First-principles data

Within PET-OMat-S (machine-learned potential), KMnP (P4/nmm, #129) (-3% biaxial strain in the (001) plane) (remark: not the ground state) is found to have an elastic strain energy of 7.877 meV per atom and an average of the two in-plane principal stresses (tension taken as positive) of -1.589 GPa.
Zr2NbO6 (P-3m1) (+1% biaxial strain in the (0001) plane) was studied in PBE, where its N(E) within ~0.2 eV of EF equals 0.665 states/eV per atom, its elastic strain energy equals 1.711 meV per atom and its average of the two in-plane principal stresses (tension taken as positive) equals 2.507 GPa.
Sr3TiMoO7 (I4mm, #107) was studied in PBE, where its atomic volume equals 13.5 Å^3/atom.
MgCd2S3 (Cmc21) was studied in GLLB-SC, where its calculated band gap equals 3.41 eV.
Within PBE, WMo5 (P2/m, #10) (-1% uniaxial strain along [100]) is found to have a N(E) within ~0.2 eV of EF of 0.587 states/eV per atom.
Within EAM (force field), AgPt3 (Pm-3m, #221) (on the lattice of CuPt3) is found to have a compression modulus of 352 GPa.
Within PET-OMat-S+D3(BJ) (machine-learned potential), Mo2SSe2Te (Pm, #6) (-3% uniaxial strain along [010], other dimensions held) is found to have an elastic strain energy of 10.27 meV per atom and a longitudinal stress in uniaxial tension (+) or compression (−) of -5.640 GPa.
Within MACE-MPA-0 (machine-learned potential), SnGe2SiO8 (C2/m, #12) is found to have a heat of formation of -2.00 eV/atom.